Simulation summary

[r2SCAN] MgFe2TaO6 (R3) (remark: not the ground state): magnetic moment = 0.9 μB per atom
[r2SCAN] La3YAu4Pb4 (C2/m), on the lattice of La3YAu4Ge4: mean distance to the nearest neighbour = 2.772 Å, mean distance from the Pb site to its 3 nearest neighbours = 2.653 Å